Computed values

With r²SCAN, we obtain for Y$_2$MnAlC [P4/mmm] an interband ε2 (3 eV) of 12 and an interband ε2 (5 eV) of 5.0.